Task: estimate the PET-OMat-S (machine-learned potential) result for Zr₂VRh (space group P4/mmm, No. 123).
Answer: elastic stiffness c44 28.59 GPa and polycrystalline Poisson's ratio ν (Hill average) 0.385